Computed values

At the HSEsol level, SiSn [I213] shows an electronic DOS in a window of about ±0.2 eV centered on the Fermi energy of 0.285 states/eV per atom. According to hybrid DFT (HSE06), the tetragonal Bi₄Sc₅Te (100) surface [I4/m, #87] (d_slab = 9.3 Å) has an electronic DOS in a window of about ±0.2 eV centered on the Fermi energy of 0.312 states/eV per atom. At the DFT (PBEsol) level, the rhombohedral Cd₅S₄Se (11-20) surface [R-3m, #166] (d_slab = 5.8 Å) shows an electronic DOS in a window of about ±0.2 eV centered on the Fermi energy of 0.322 states/eV per atom. According to DFT (LDA), the (100) surface of AgCu2Al2 [P4/mbm] (10.7 Å film) has an electronic DOS in a window of about ±0.2 eV centered on the Fermi energy of 0.240 states/eV per atom. At the DFT (PBEsol) level, the hexagonal Nb₃ZrN₄ (11-20) surface [P-6m2, #187] (d_slab = 7.5 Å) shows an electronic DOS in a window of about ±0.2 eV centered on the Fermi energy of 0.677 states/eV per atom. At the hybrid DFT (HSE06) level, orthorhombic Zn₅Co₂La [Immm, #71] shows an electronic DOS in a window of about ±0.2 eV centered on the Fermi energy of 0.391 states/eV per atom. According to WC, orthorhombic AlZr₃N [Cmcm, #63] has an electronic DOS in a window of about ±0.2 eV centered on the Fermi energy of 0.620 states/eV per atom. At the r2SCAN+D3(BJ)+SOC level, the tetragonal VTiAs (100) surface [P4/nmm, #129] (d_slab = 7.1 Å) shows an electronic DOS in a window of about ±0.2 eV centered on the Fermi energy of 0.686 states/eV per atom. At the DFT (r2SCAN) level, the orthorhombic Cu₇Ag₃ (110) surface [Pmmm, #47] (d_slab = 6.1 Å) (remark: doubtful) shows an electronic DOS in a window of about ±0.2 eV centered on the Fermi energy of 0.424 states/eV per atom. At the DFT (PBEsol) level, the tetragonal SnGa₆ (101) surface [P4/nbm, #125] (d_slab = 4.7 Å) (remark: doubtful) shows an electronic DOS in a window of about ±0.2 eV centered on the Fermi energy of 0.316 states/eV per atom. At the DFT (PBEsol) level, the tetragonal InMgBa₄ (110) surface [P4/mmm, #123] (d_slab = 9.0 Å) (remark: doubtful) shows an electronic DOS in a window of about ±0.2 eV centered on the Fermi energy of 1.207 states/eV per atom. According to r2SCAN+rVV10, Fe4CoAl [P4/mmm] has an electronic DOS in a window of about ±0.2 eV centered on the Fermi energy of 0.559 states/eV per atom, a spin polarization P close to the Fermi level of -44.34 % and a maximum atom-resolved spin moment of 2.912 Bohr magnetons. At the r2SCAN+SOC level, the tetragonal MoVTa (100) surface [P4/nmm, #129] (d_slab = 7.8 Å) shows an electronic DOS in a window of about ±0.2 eV centered on the Fermi energy of 0.849 states/eV per atom. At the r2SCAN+SOC level, the rhombohedral Ag₂Au₂Mg₃ (10-11) surface [R-3m, #166] (d_slab = 11.7 Å) shows an electronic DOS in a window of about ±0.2 eV centered on the Fermi energy of 0.342 states/eV per atom. According to DFT (PBEsol), a thin (100)-oriented layer of AuPd (film thickness ca. 9 Å, {0001} surface in the underlying hexagonal setting) has an electronic DOS in a window of about ±0.2 eV centered on the Fermi energy of 0.870 states/eV per atom. According to hybrid DFT (HSE06), the (110) surface of Mg3AuZn2 [P4/mmm] (7.0 Å film) (remark: doubtful) has an electronic DOS in a window of about ±0.2 eV centered on the Fermi energy of 0.314 states/eV per atom. At the r2SCAN+D3(BJ)+SOC level, the tetragonal Ag₄LaMg₅ (110) surface [P4/mmm, #123] (d_slab = 9.3 Å) shows an electronic DOS in a window of about ±0.2 eV centered on the Fermi energy of 0.485 states/eV per atom. According to hybrid DFT (HSE06), the (110) surface of RuCoGaGe [F-43m] (10.4 Å film) has an electronic DOS in a window of about ±0.2 eV centered on the Fermi energy of 0.324 states/eV per atom. At the r2SCAN+SOC level, tetragonal InLa₅Se₄ [I4/m, #87] shows an electronic DOS in a window of about ±0.2 eV centered on the Fermi energy of 0.452 states/eV per atom. According to DFT (PBEsol), rhombohedral NiIr [R-3m, #166] has an electronic DOS in a window of about ±0.2 eV centered on the Fermi energy of 1.534 states/eV per atom and a mean carrier speed at the Fermi energy of 3.435 10⁵ m/s. According to hybrid DFT (HSE06), the orthorhombic Pt₈Cr₂V (001) surface [Immm, #71] (d_slab = 11.5 Å) has an electronic DOS in a window of about ±0.2 eV centered on the Fermi energy of 0.398 states/eV per atom, a spin polarization P close to the Fermi level of 14.15 % and a maximum atom-resolved spin moment of 3.674 Bohr magnetons. According to r2SCAN+SOC, the tetragonal ZnAg₂La₃ (110) surface [P4/mmm, #123] (d_slab = 7.9 Å) has an electronic DOS in a window of about ±0.2 eV centered on the Fermi energy of 0.987 states/eV per atom. At the PBEsol+SOC level, a thin (110)-oriented layer of AgAuMg₂ (≈9 Å thick, Ag → Cu substitution at the outermost Ag sites) (remark: doubtful) shows an electronic DOS in a window of about ±0.2 eV centered on the Fermi energy of 0.351 states/eV per atom. At the HSE12s+SOC level, the tetragonal RhNb (101) surface [P4/mmm, #123] (d_slab = 4.6 Å) (remark: doubtful: the cells may differ in a second way, such as a distortion that only some of them made, so their differences needn't come from the stated change) shows an electronic DOS in a window of about ±0.2 eV centered on the Fermi energy of 1.016 states/eV per atom. At the DFT (PBEsol) level, the orthorhombic AuNiLa₂Mg₄ (010) surface [Amm2, #38] (d_slab = 11.0 Å) shows an electronic DOS in a window of about ±0.2 eV centered on the Fermi energy of 0.726 states/eV per atom. According to MS0, tetragonal Co₂BaGe₂ [I4/mmm, #139] has an electronic DOS in a window of about ±0.2 eV centered on the Fermi energy of 0.288 states/eV per atom. At the DFT (r2SCAN) level, monoclinic Ga₂PSb [C2/m, #12] shows an electronic DOS in a window of about ±0.2 eV centered on the Fermi energy of 0.408 states/eV per atom and a mean carrier speed at the Fermi energy of 9.176 10⁵ m/s. At the hybrid DFT (HSE06) level, the tetragonal Mo₂W₃Nb (101) surface [P4/mmm, #123] (d_slab = 12.0 Å) shows an electronic DOS in a window of about ±0.2 eV centered on the Fermi energy of 0.479 states/eV per atom. At the DFT (PBEsol) level, a thin (100)-oriented layer of SnAg₂ (≈7 Å thick, Sn → Bi substitution at the outermost Sn sites) (remark: doubtful) shows an electronic DOS in a window of about ±0.2 eV centered on the Fermi energy of 0.287 states/eV per atom. According to HSE12s, cubic PoSe₃ [Im-3m, #229] has an electronic DOS in a window of about ±0.2 eV centered on the Fermi energy of 0.513 states/eV per atom and a mean carrier speed at the Fermi energy of 14.32 10⁵ m/s. At the WC level, the trigonal MoNbN (11-20) surface [P3m1, #156] (d_slab = 7.7 Å) shows an electronic DOS in a window of about ±0.2 eV centered on the Fermi energy of 0.722 states/eV per atom. At the r2SCAN+SOC level, the orthorhombic In₄Au₃Sb₂ (010) surface [Immm, #71] (d_slab = 4.7 Å) (remark: doubtful) shows an electronic DOS in a window of about ±0.2 eV centered on the Fermi energy of 0.332 states/eV per atom.